Mn₆AlP₄ (space group P6̄m2) by DFT-r2SCAN -> G-modulus 71.4 GPa, Young's modulus (Y) 177 GPa, Poisson's coefficient ν 0.24, ρ 5.75 g/cm³, modulus of hydrostatic compression 112 GPa, A_U 0.17
La₄PdPt₂ (space group C2/m) by DFT-r2SCAN -> G-modulus 16.0 GPa, Young's modulus (Y) 43.4 GPa, Poisson's coefficient ν 0.35, ρ 8.30 g/cm³, modulus of hydrostatic compression 48.6 GPa, A_U 0.29
double perovskite strontium aluminum niobate by DFT-r2SCAN -> G-modulus 115 GPa, Young's modulus (Y) 286 GPa, Poisson's coefficient ν 0.24, ρ 5.50 g/cm³, modulus of hydrostatic compression 184 GPa, A_U 0.09
Zr₃Ru₂Pt (space group P4/mmm) by DFT-r2SCAN -> G-modulus 56.8 GPa, Young's modulus (Y) 155 GPa, Poisson's coefficient ν 0.36, ρ 10.5 g/cm³, modulus of hydrostatic compression 186 GPa, A_U 0.26
Fe₂CrO₅ (space group C2/c) by r²SCAN+U -> G-modulus 88.1 GPa, Young's modulus (Y) 231 GPa, Poisson's coefficient ν 0.31, ρ 4.99 g/cm³, modulus of hydrostatic compression 202 GPa, A_U 0.29
Sb₂(HPO₃)₃ (space group P1̄) by DFT-r2SCAN -> G-modulus 12.6 GPa, Young's modulus (Y) 31.1 GPa, Poisson's coefficient ν 0.23, ρ 3.31 g/cm³, modulus of hydrostatic compression 14.8 GPa, A_U 2.4; vs measured: density 3.33 g/cm³ (triclinic, single crystal)
ordered K₀.₅Li₀.₅CuCl₂ (space group I222) by r²SCAN+rVV10 -> G-modulus 9.3 GPa, Young's modulus (Y) 23.8 GPa, Poisson's coefficient ν 0.28, ρ 2.90 g/cm³, modulus of hydrostatic compression 17.2 GPa, A_U 0.53
Pb₂As₃O₆Br (space group P2₁/m) by DFT-r2SCAN -> G-modulus 13.4 GPa, Young's modulus (Y) 34.8 GPa, Poisson's coefficient ν 0.30, ρ 5.87 g/cm³, modulus of hydrostatic compression 24.8 GPa, A_U 2.3